First-principles data

At the DFT-PBEsol level, Mo_In in indium(III) arsenide (charge state +1, 2 unpaired electrons) shows a separation between the molybdenum atom and each of its 4 nearest arsenic atoms of 2.46 Å.